{"compound": "H_i close to the Si(001)–Si3N4 boundary", "system": "4.3 Å into the amorphous Si3N4 from interface 2, bonded to 1 N at charge +1, bonded to 1 Si at charge -1", "method": "HISS", "remark": "one site in one model; the same calculation in HSE06 missed its lab check", "defect level (+1/-1) above E_V of silicon [eV]": 1.26}
{"compound": "free-standing hexagonal BN monolayer with one N atom replaced by CH", "method": "dielectric-dependent range-separated hybrid r²SCAN", "favoured charge state q for E_F in the middle of the gap [e]": 0.00, "only stable charge state q [e]": 0.00}